Computed values

- AlRu in Pm-3m, no. 221, unsupported 1.04-nm-thick nanosheet with (100) faces, made, 7 atomic layers, both faces Al-terminated, with 5.6 N atoms/nm² adsorbed in an ordered layer on the top face: PBEsol on rescaled r²SCAN geometries (remark: not checked against measurements) nitrogen adsorption energy ΔE_ads per adatom (referenced to ½ N₂, negative if favorable, without zero-point correction) -0.05 eV
- Ru in P63/mmc, free-standing 1.71 nm thick (0001) film, 8 atomic layers, with 7.9 N atoms/nm² adsorbed in an ordered layer on the top face: PBEsol on rescaled r²SCAN geometries (remark: not checked against measurements) nitrogen adsorption energy ΔE_ads per adatom (referenced to ½ N₂, negative if favorable, without zero-point correction) -0.86 eV
- Al3Sc in Pm-3m, free-standing 0.72 nm thick (110) film, 5 atomic layers, both faces Al-terminated, with 4.2 N atoms/nm² adsorbed in an ordered layer on the top face: r2SCAN (remark: not checked against measurements) nitrogen adsorption energy ΔE_ads per adatom (referenced to ½ N₂, negative if favorable, without zero-point correction) -1.54 eV
- NiSi in Pnma, no. 62, unsupported 0.84-nm-thick nanosheet with (001) faces, made, 12 atomic layers, both faces Si-terminated and cut 0.59 Å above the next Ni layer, with 5.9 N atoms/nm² adsorbed in an ordered layer on the top face: PBEsol on rescaled r²SCAN geometries (remark: not checked against measurements) nitrogen adsorption energy ΔE_ads per adatom (referenced to ½ N₂, negative if favorable, without zero-point correction) -0.23 eV
- Rh in Fm-3m, no. 225, unsupported 0.76-nm-thick nanosheet with (100) faces, made, 4 atomic layers, with 6.9 N atoms/nm² adsorbed in an ordered layer on the top face: r2SCAN (remark: not checked against measurements; for the clean film: magnetic here, unlike the bulk, perhaps spuriously) nitrogen adsorption energy ΔE_ads per adatom (referenced to ½ N₂, negative if favorable, without zero-point correction) -0.72 eV
- AlNi in Pm-3m, no. 221, unsupported 0.74-nm-thick nanosheet with (111) faces, made, 9 atomic layers, both faces Al-terminated, with 7.1 N atoms/nm² adsorbed in an ordered layer on the top face: PBEsol on rescaled r²SCAN geometries (remark: not checked against measurements) nitrogen adsorption energy ΔE_ads per adatom (referenced to ½ N₂, negative if favorable, without zero-point correction) -0.38 eV